hybrid DFT (HSE06) run on V_O + F near the interface of a-HfO2 on a-InGaZn4O7, within non-crystalline InGaZn4O7, 0.6 Å from interface no. 1 (remark: one site in one model; shallow levels aren't counted) finished: thermodynamically stable charge state for all Fermi levels in the gap of amorphous InGaZn4O7 = 1 e